crystal & space group & system & functional & magnetic moment [μB per atom] \\
\hline
Ag$_{3}$Ti & P6$_{3}$/mmc & -2% isotropic strain within the (0001) plane & HSE06 & 0.51 \\